Computed values

With DFT (r2SCAN), we obtain for NaNbN2 in R-3m a density of 5.03 g/cm3, an E_compound − E_competing phases of -138 meV atom⁻¹ and a cohesive energy E_c of 5.26 eV/atom.

Calculations on Li2MgSiO4 in I-4 with DFT (r2SCAN) yield a density of 2.64 g/cm3, an E_compound − E_competing phases of 27 meV atom⁻¹ and a cohesive energy E_c of 5.40 eV/atom.